Computed values

We ran scalar-relativistic Hartree-Fock on an isolated pair of neutral Cd and Sn atoms (lowest electronic state found, head-on collision, by centre-of-mass energy) (remark: not checked against measurements) and found that its distance of closest approach (at 1 eV) is 2.333 Å, its distance of closest approach (at 3 eV) is 2.105 Å, its distance of closest approach (at 10 eV) is 1.808 Å, its distance of closest approach (at 30 eV) is 1.530 Å, its distance of closest approach (at 100 eV) is 1.243 Å and its distance of closest approach (at 300 eV) is 0.985 Å. When a free-standing graphene sheet with a six-atom vacancy (one ring), O substituted at its 6 edge sites and one Cl2 molecule on top (at the transition state for passing through) is calculated with r2SCAN+rVV10, the widening of the opening (mean in-plane move of the nearest atoms away from the guest) is 0.02 Å, the largest displacement of an atom of the sheet is 0.05 Å, the deformation energy of the sheet is 0.03 eV and the net spin moment is 0.00 μB. We ran harmonic transition-state theory on rev-vdW-DF2 on the reaction Co(NO)* → Co* + NO* on Si-terminated CoSi2(111) precovered with 2.7 Co per nm² (1.12 nm² cell) (remark: this method missed its lab check on clean surfaces' barriers; the program warned about an electronic state) and found that its log10 of the forward rate constant in s⁻¹ (200 °C) is -2.4, its log10 of the forward rate constant in s⁻¹ (300 °C) is 0.3, its log10 of the forward rate constant in s⁻¹ (400 °C) is 2.2 and its log10 of the backward rate constant in s⁻¹ (300 °C, per site at unit coverages) is -0.4. We ran r2SCAN-D4//ωB97X-D3(BJ) on the gas-phase dissociative ionization e⁻ + LaCl3(OMe2) → LaCl3⁺ + Me2O + 2 e⁻ (remark: not checked against measurements) and found that its thermochemical threshold energy at 0 K is 11.02 eV. We ran ωB97M-V/C-PCM//B3LYP-D4 with no outer waters on the aqueous-phase conversion of [Ga(C2H8N2)(H2O)4]³⁺ to [Ga(C2H8N2)2(H2O)2]³⁺ by uptake of neutral C2H8N2 and loss of 2 H2O (ligand, in any protonation state: ethylenediamine) (remark: the same calculation in ωB97M-V/SMD missed its lab check) and found that its log10 of the binding constant at 25 °C is 20.9. We ran a collision-limit estimate on ωB97M-V//PBE0-D3(BJ) on the gas-phase reaction Ti(OMe)3(OEt) → Ti(OMe)2(OEt) + OMe (remark: not checked against measurements; unsure, as CCSD(T) disagrees) and found that its log10 of an upper bound on the high-pressure rate constant in s⁻¹ (200 °C) is -21.2, its log10 of an upper bound on the high-pressure rate constant in s⁻¹ (300 °C) is -13.9 and its log10 of an upper bound on the high-pressure rate constant in s⁻¹ (400 °C) is -8.9. When TaF2 adspecies on the Si termination of TaSi2(10-12) is calculated with optB88-vdW//rev-vdW-DF2 (remark: the same calculation in rev-vdW-DF2 missed its lab check), the formation energy (against Ta(s), HF(g) and H2(g)) is -2.84 eV. When tetrakis(dimethylamido)hafnium adsorbed on a full inhibitor layer of acetic acid (bound by AcOH + OH* → C2H3O2* + H2O; 4.1 per nm²) on amorphous TiO2 with 4.1 OH/nm² (1.46 nm² cell, gas at 10 Pa) is calculated with transition-state theory on optB88-vdW//r2SCAN+rVV10 (remark: not checked against measurements; one patch of a glass that a learned potential made; with estimated vibrations), the log10 of the equilibrium fractional coverage by the intact molecule, ignoring reactions (250 °C) is -7.2. When a C atom (in C4F5; bonded to 2 C, and to Si of the surface) of reacted hexafluorobutadiene (split into C4F5 (on Si) and F (on Si)) on H-terminated Si(100)-(2×1) (one H per dimer atom) (coverage 0.85 per nm²) is calculated with HSE06 ΔSCF on r2SCAN+rVV10 geometries (remark: not checked against measurements; other products may be lower), the core-level C 1s binding-energy shift (relative to C bonded to 2 C and F in gaseous C4F6) is -4.77 eV. We ran hybrid DFT (HSE06) on H_i near the a-Al2O3/a-SiO2 interface (2.1 Å into the amorphous Al2O3 from interface 1, bonded to 1 O at charge +1, bonded to 2 Al at charge -1) (remark: one site in one model; shallow levels aren't counted; its depth differs with its charge) and found that its stable charge with the Fermi level at the VBM of amorphous Al2O3 is 1 e and its stable charge with the Fermi level at the CBM of amorphous Al2O3 is -1 e. When the reaction CuCl* + BH2* → Cu* + BH2Cl* on Cu(111) is calculated with RPBE//rev-vdW-DF2 (remark: the saddle is only one stage's, and another may be higher; DFT didn't follow the whole path), the activation barrier from the separately adsorbed reactants is 0.14 eV. When the etch step (*O)Si(CH3)3 + HF(g) → *OH + SiF(CH3)3(g) (HF breaking the last Si-O back bond) on α-cristobalite SiO2(101) with 4.9 single silanols per nm² (1.63 nm² cell) is calculated with HSE06-D3(BJ)//r2SCAN+rVV10 with a ωB97M-V cluster correction (remark: not checked against measurements), the adsorption energy before reaction (negative if bound) is -0.63 eV, the reaction energy (from the separated reactants to the separated products) is -0.04 eV, the reaction energy (from the separated reactants to the adsorbed products, before desorption) is -0.65 eV and the desorption energy of the gaseous product is 0.61 eV. When the gas-phase reaction Al(OtBu)3 + NH3 → Al(NH2)(OtBu)2 + tBuOH is calculated with ωB97M-V//PBE0-D3(BJ) (remark: not checked against measurements), the reaction enthalpy at 298 K is 50.9 kJ/mol, the Gibbs energy of reaction at 298 K and 1 bar is 37 kJ/mol, the Gibbs energy of reaction at 500 K and 1 bar is 24 kJ/mol and the Gibbs energy of reaction at 700 K and 1 bar is 11 kJ/mol. We ran r2SCAN+rVV10 on fluorinated α-Al2O3(0001) (15.3 bridging F/nm²) with adsorbed SnCl4 (coverage 0.73 per nm², intact) and found that its deformation energy of the surface is 0.00 eV, its deformation energy of the adsorbate is 0.00 eV, its interaction energy of the deformed adsorbate and surface is -0.36 eV, its nonlocal dispersion term of the adsorption energy is -0.29 eV, its zero-point energy change on adsorption is 0.01 eV and its highest harmonic wavenumber of the adsorbate is 397 cm-1. We ran transition-state theory on r2SCAN+rVV10 on Mo(C6H6)2 adsorbed on a full inhibitor layer of (dimethylamino)trimethylsilane (bound by SiMe3(NMe2) → SiC5H14N* + ½ H2; 2.0 per nm²), less one molecule per cell, on clean molybdenum (110) surface (1.54 nm² cell) (remark: not checked against measurements; a structure isn't fully relaxed; with estimated vibrations) and found that its Arrhenius activation energy of molecular desorption (250 °C) is 3.29 eV, its log10 of the prefactor of molecular desorption in s⁻¹ (250 °C) is 17.8, its log10 of the rate constant of molecular desorption in s⁻¹ (150 °C) is -21.5, its log10 of the rate constant of molecular desorption in s⁻¹ (250 °C) is -14.0 and its log10 of the rate constant of molecular desorption in s⁻¹ (350 °C) is -8.9. We ran LAK on LiRh2Si2 (P4/mbm) (r2SCAN structure) and found that its ballistic conductance per area (across the (001) plane) is 0.433 ×10¹⁵ S/m², its ballistic conductance per area (across the (100) plane) is 0.386 ×10¹⁵ S/m², its ballistic conductance per area (across the (110) plane) is 0.383 ×10¹⁵ S/m², its ballistic conductance per area (across the (101) plane) is 0.420 ×10¹⁵ S/m² and its ballistic conductance per area (across the (111) plane) is 0.409 ×10¹⁵ S/m². When Mg on Al's site in L12 Al3Sc (Pm-3m) is calculated with DFT (r2SCAN) (remark: not checked against measurements), the lowest principal value of the elastic dipole (positive if it expands the crystal) is 3.4 eV, the middle principal value of the elastic dipole (positive if it expands the crystal) is 3.6 eV and the highest principal value of the elastic dipole (positive if it expands the crystal) is 3.6 eV. When a Si atom (in C4H10NSi; bonded to H and N, and to 3 Ru of the surface) of reacted SiH3(NEt2) (split into C4H10NSi (on Ru) and 3 × H (on Ru)) on bare Ru(0001) (coverage 0.99 per nm²) is calculated with r2SCAN ΔSCF on r2SCAN+rVV10 geometries (remark: not checked against measurements; other products may be lower), the core-level Si 2p3/2 binding-energy shift (relative to Si bonded to 3 H and N in gaseous SiH3(NEt2), after adding the adsorbate-free surface's work function) is -2.20 eV, the initial-state part of the Si 2p3/2 shift (relative to Si bonded to 3 H and N in gaseous SiH3(NEt2), after adding the adsorbate-free surface's work function) is 1.25 eV and the final-state (screening) part of the Si 2p3/2 shift (relative to Si bonded to 3 H and N in gaseous SiH3(NEt2), after adding the adsorbate-free surface's work function) is -3.45 eV. When an interstitial chromium atom (Cr(i)) in rutile stannic oxide is calculated with DD-RSH-CAM (remark: this charge state isn't settled), the distance from the Cr atom to its nearest neighbour, O (charge +6) is 1.78 Å and the distance from the Cr atom to its nearest neighbour, O (charge +3) is 1.88 Å. When tetragonal (P42/nmc) Hf0.75Zr0.25O2 with uncompensated O vacancies on 3.12% of the O sites (stress-free, one quasi-random Hf24Zr8O62 cell) is calculated with HSE06 on r2SCAN+rVV10 geometries (remark: not checked against measurements), the highest filled level relative to the polar Pca21 phase's (aligned at the anions) is 0.41 eV and the lowest empty level relative to the polar Pca21 phase's (aligned at the anions) is -0.07 eV. We ran HSE06 on r2SCAN geometries on an O atom (bonded to 1 In, 1 Ga and 2 Zn; to 1 Ga and 2 Zn without the defect; 3.42 Å from the defect) at an O vacancy (charge 0; the missing O was bonded to 1 In, 1 Ga and 2 Zn; nearest metals Zn at 1.7 Å, In at 1.7 Å, Ga at 2.0 Å, Zn at 2.4 Å and Zn at 3.5 Å) in a-In–Ga–Zn–O with cation ratio In:Ga:Zn = 2:1:3 (remark: such values missed their lab check; a learned potential made the glass; it may ionize in a larger cell; includes a lasting rearrangement of the glass) and found that its quadrupole coupling C_Q of ¹⁷O is -2.82 MHz. We ran ωB97M-V//ωB97X-D3(BJ) on gaseous W(CO)2⁺ (quartet, cation of: dicarbonyltungsten) (remark: the doublet is spin-contaminated, so the true gap may differ much; a ground state's spin is unsure) and found that its electronic energy of the doublet relative to the quartet is 0.57 eV. We ran transition-state theory on rev-vdW-DF2//r2SCAN+rVV10 on trichloro(cyclopentadienyl)hafnium adsorbed on amorphous HfO2 with 6.7 OH/nm² (1.19 nm² cell) (remark: not checked against measurements; one patch of a glass that a learned potential made) and found that its Arrhenius activation energy of molecular desorption (250 °C) is 1.82 eV, its log10 of the rate constant of molecular desorption in s⁻¹ (150 °C) is -2.5, its log10 of the rate constant of molecular desorption in s⁻¹ (250 °C) is 1.7, its log10 of the rate constant of molecular desorption in s⁻¹ (350 °C) is 4.5 and its log10 of the rate constant of molecular desorption in s⁻¹ (450 °C) is 6.5. We ran scalar-relativistic MP2 on a pair of neutral Cr atoms in vacuum (lowest electronic state found, spin-unrestricted) (remark: less sure, as one determinant describes the pair poorly; unlike r2SCAN's) and found that its net number of unpaired spins (1.4 Å apart) is 2. When dissociative electron ionisation of an isolated AsF2Cl molecule giving neutral AsFCl, F⁺ and 2 outgoing electrons is calculated with PBE0-D3(BJ)//ωB97X-D3(BJ) (remark: not checked against measurements), the thermochemical threshold energy at 0 K is 22.03 eV. We ran r2SCAN+rVV10 on polar orthorhombic (Pca21) Hf0.5Zr0.5O2 with Ga on 6.25% of the cation sites and compensating vacancies on 1.56% of the O sites ((001) film at 0% biaxial strain, one quasi-random Hf15Zr15Ga2O63 cell, uniform polarization reversal through the tetragonal structure) and found that its mean travel of the anions relative to the cations is 0.485 Å and its effective charge of an anion over its travel is -1.96 e. When an isolated Si⁰–Kr⁰ atom pair (lowest electronic state found, relative to the separate atoms) is calculated with scalar-relativistic Hartree-Fock (remark: not checked against measurements), the interaction energy (1.8 Å apart) is 5.789 eV, the interaction energy (2 Å apart) is 2.960 eV, the interaction energy (2.2 Å apart) is 1.578 eV, the interaction energy (2.4 Å apart) is 0.867 eV, the interaction energy (2.6 Å apart) is 0.484 eV and the interaction energy (2.8 Å apart) is 0.270 eV. We ran ωB97X-D3(BJ) on gaseous MoO2Cl(NMe2) (name: chloro(dimethylamido)dioxomolybdenum) and found that its Mo-O distance (center to ligand) is 1.675 Å, its Mo-Cl distance is 2.279 Å, its Mo-N distance is 1.895 Å, its Cl-Mo-N angle is 108 degrees, its Cl-Mo-O angle is 110 degrees and its N-Mo-O angle is 108 degrees. We ran BEEF-vdW on rescaled rev-vdW-DF2 geometries on N penetration into NiSi(111) (Ni/Si termination) (axes b < a < c, the most weakly bound atom of an adsorbed layer of 10.4 N atoms/nm² (8 per cell), with the others left on the surface, from its most stable site up to 2.15 Å deep to that 2.15 to 4.3 Å deep) (remark: not checked against measurements; a whole plane shifted sideways, so it may depend on the slab's size; metastable, as a structure with a displaced host atom lies lower) and found that its overall barrier (without zero-point energy) is 1.87 eV. When P21/c-phase ZrO2 with 3.12% of the cation sites taken by Sc and 1.56% of the anion sites taken by F (stress-free, one quasi-random Zr31ScO63F cell) is calculated with DFT (LDA), the mean static permittivity (at fixed strain) is 19.2, the lowest principal static permittivity (at fixed strain) is 15.8, the middle principal static permittivity (at fixed strain) is 20.1 and the highest principal static permittivity (at fixed strain) is 21.8. When an O atom (neighbours Zn at 2.01 Å (which has 4 O), Zn at 2.04 Å (4 O), In at 2.12 Å (5 O), In at 2.26 Å (6 O); H at 2.17 Å; 2.17 Å from the defect) at interstitial H (charge 0; as H on metal; nearest metals Zn at 1.8 Å, In at 2.3 Å, In at 2.8 Å, Zn at 3.0 Å and Ga at 3.1 Å) in a-In–Ga–Zn–O with cation ratio In:Ga:Zn = 3:1:2 is calculated with DFT (r2SCAN) (remark: a learned potential made the glass; the structure isn't a minimum in HSE06; this form is never the stable one in HSE06), the net s spin on the atom (in its PAW sphere) is 0.007 electrons and the net p spin on the atom (in its PAW sphere) is 0.146 electrons. When the gas-phase dissociative ionization e⁻ + SiMe2(NMe2) → SiMe2 + NMe2⁺ + 2 e⁻ is calculated with CCSD(T)//ωB97X-D3(BJ) (remark: not checked against measurements; a ground state's spin is unsure; the ion is taken intact, though it has a lower isomer), the thermochemical threshold energy at 0 K is 11.86 eV.